{"compound": "VCo3Si5", "space_group": "#119", "system": "platinum substitutional on cobalt (Pt_Co) (next to 8 Si), 1 in 12", "method": "AM05", "electronic density of states near the Fermi level (within about 0.4 eV) [states/eV per atom]": 0.330}
{"compound": "Au6CuIn3", "space_group": "R-3", "method": "r²SCAN+SOC", "electronic density of states near the Fermi level (within about 0.4 eV) [states/eV per atom]": 0.302}
{"compound": "TiIr2Ga", "space_group": "#139", "system": "neutral antisite iridium on the gallium sublattice (Ir_Ga), 32-atom cell", "method": "PBEsol", "electronic density of states near the Fermi level (within about 0.4 eV) [states/eV per atom]": 0.351}
{"compound": "Rh7Ni", "space_group": "Fm-3m", "system": "neutral Rh vacancy (next to 2 Ni and 10 Rh), 32-atom cell", "method": "PBEsol", "electronic density of states near the Fermi level (within about 0.4 eV) [states/eV per atom]": 1.466, "spin polarization ratio near the Fermi energy [%]": -0.65, "largest atomic spin magnetic moment [μ_B]": 0.666}
{"compound": "PdCuSn4", "space_group": "#69", "system": "cadmium substitutional on copper (Cd_Cu), 1 in 4", "method": "HSE12", "electronic density of states near the Fermi level (within about 0.4 eV) [states/eV per atom]": 0.328}
{"compound": "Ti2WSi2", "space_group": "#127", "method": "HSE06", "electronic density of states near the Fermi level (within about 0.4 eV) [states/eV per atom]": 0.322}
{"compound": "CaZn2Sb2", "space_group": "Amm2", "system": "Si substituting for Sb (8-fold site), 1 in 12", "method": "r²SCAN+SOC", "electronic density of states near the Fermi level (within about 0.4 eV) [states/eV per atom]": 0.191}
{"compound": "Y4AgIn", "space_group": "#123", "system": "palladium substitutional on silver (Pd_Ag), 1 in 4", "method": "HSE06", "electronic density of states near the Fermi level (within about 0.4 eV) [states/eV per atom]": 0.946}
{"compound": "Ca2La4As3N2", "space_group": "#139", "system": "neutral antisite arsenic on the nitrogen sublattice (As_N), 33-atom cell", "method": "HISS", "electronic density of states near the Fermi level (within about 0.4 eV) [states/eV per atom]": 0.194}
{"compound": "Mg2La3Al7", "space_group": "#166", "system": "zinc substitutional on aluminum (Zn_Al) (7-fold site), 1 in 28", "method": "r²SCAN+D3(BJ)", "electronic density of states near the Fermi level (within about 0.4 eV) [states/eV per atom]": 0.387}
{"compound": "RuIr3", "space_group": "P4/mmm", "system": "Cu substituting for Ir (next to 8 Ir and 4 Ru), 1 in 24", "method": "r2SCAN", "electronic density of states near the Fermi level (within about 0.4 eV) [states/eV per atom]": 0.894}
{"compound": "Mn2Pd5Sb", "space_group": "#55", "system": "neutral vacant palladium site (Vac_Pd) (site 2 of 3), 32-atom cell", "method": "PBEsol", "electronic density of states near the Fermi level (within about 0.4 eV) [states/eV per atom]": 0.437, "spin polarization ratio near the Fermi energy [%]": 1.33, "total spin moment per cell [μ_B]": 0.109, "largest atomic spin magnetic moment [μ_B]": 4.149}
{"compound": "Zr3AlS", "space_group": "#63", "system": "lead substitutional on zirconium (Pb_Zr) (15-fold site), 1 in 18", "method": "HSE12s+SOC", "electronic density of states near the Fermi level (within about 0.4 eV) [states/eV per atom]": 0.455}
{"compound": "Cr2GaC MAX phase", "system": "magnesium substitutional on gallium (Mg_Ga), 1 in 8", "method": "PBEsol", "electronic density of states near the Fermi level (within about 0.4 eV) [states/eV per atom]": 0.859}
{"compound": "ZrNbCN", "space_group": "Pmm2", "system": "neutral Nb vacancy (next to 4 C and 2 N), 32-atom cell", "method": "LDA", "electronic density of states near the Fermi level (within about 0.4 eV) [states/eV per atom]": 0.309}
{"compound": "HfTa4VC4", "space_group": "#166", "system": "neutral antisite vanadium on the hafnium sublattice, 40-atom cell", "method": "PBEsol", "electronic density of states near the Fermi level (within about 0.4 eV) [states/eV per atom]": 0.375}
{"compound": "BaCoGa6", "space_group": "#123", "system": "zinc substitutional on gallium (Zn_Ga) (next to 5 Ga), 16.7% Zn", "method": "WC", "electronic density of states near the Fermi level (within about 0.4 eV) [states/eV per atom]": 0.574}
{"compound": "Ba2Pt2InSnGe4", "space_group": "#99", "method": "PBEsol", "electronic density of states near the Fermi level (within about 0.4 eV) [states/eV per atom]": 0.352}
{"compound": "Y5Mo2S12", "space_group": "#12", "method": "MVS", "remark": "doubtful: a missing or small moment may come from starting with too little spin, or none", "electronic density of states near the Fermi level (within about 0.4 eV) [states/eV per atom]": 0.326}
{"compound": "La2Pd4Ge3Si", "space_group": "P-4m2", "method": "HSE12s", "electronic density of states near the Fermi level (within about 0.4 eV) [states/eV per atom]": 0.431}
{"compound": "Ag4SnSe5", "space_group": "#87", "system": "neutral antisite selenium on the silver sublattice (Se_Ag), 40-atom cell", "method": "PBEsol", "electronic density of states near the Fermi level (within about 0.4 eV) [states/eV per atom]": 0.451}
{"compound": "HfTa2Nb5N8", "space_group": "P1", "method": "SCAN+rVV10", "remark": "doubtful: the average over energy may be far from the value at the Fermi level itself, and can even change the other way", "electronic density of states near the Fermi level (within about 0.4 eV) [states/eV per atom]": 0.244}
{"compound": "Mg4CuSe5", "space_group": "#71", "method": "LDA", "electronic density of states near the Fermi level (within about 0.4 eV) [states/eV per atom]": 0.342}
{"compound": "Sn2Cr3Se8", "space_group": "#12", "method": "r2SCAN", "electronic density of states near the Fermi level (within about 0.4 eV) [states/eV per atom]": 0.234, "spin polarization ratio near the Fermi energy [%]": 20.90, "largest atomic spin magnetic moment [μ_B]": 3.294}